We ran DFT-r2SCAN on orthorhombic Ti3Ir2NiIn2Al (010) (Amm2) (t_film = 6.3 Å) and found that its density of states within about 0.2 eV of the Fermi level is 1.016 states/eV per atom.
We ran BLYP on tetragonal LaPdBi2 (P4/nmm) and found that its density of states within about 0.2 eV of the Fermi level is 0.664 states/eV per atom.
When orthorhombic Ba3Cu2O5 (010) (Immm) (t_film = 8.1 Å) is calculated with DFT-r2SCAN, the density of states within about 0.2 eV of the Fermi level is 0.686 states/eV per atom.
When tetragonal TiRh4Al5 (110) (P4/mmm) (t_film = 4.2 Å) is calculated with DFT-HSE06, the density of states within about 0.2 eV of the Fermi level is 0.445 states/eV per atom.
We ran DFT-r2SCAN on rhombohedral Sc2PBi (11-20) (R-3m) (t_film = 9.5 Å) and found that its density of states within about 0.2 eV of the Fermi level is 0.465 states/eV per atom.
When rhombohedral Ti2RhN (R-3m) is calculated with DFT-PBEsol, the density of states within about 0.2 eV of the Fermi level is 0.799 states/eV per atom and the mean Fermi velocity is 3.013 10⁵ m/s.
When cubic ZrCu2Zn (110) (Fm-3m) (t_film = 4.3 Å) is calculated with DFT-r2SCAN (remark: doubtful), the density of states within about 0.2 eV of the Fermi level is 0.575 states/eV per atom.
We ran DFT-r2SCAN on a slab model of the (100) surface of Mg2Ru2Sn (~10 Å thick, indexed on the ordered crystal's axes) (remark: doubtful: the cells may be in different spin or electronic states, so their differences needn't come from the stated change) and found that its density of states within about 0.2 eV of the Fermi level is 0.838 states/eV per atom.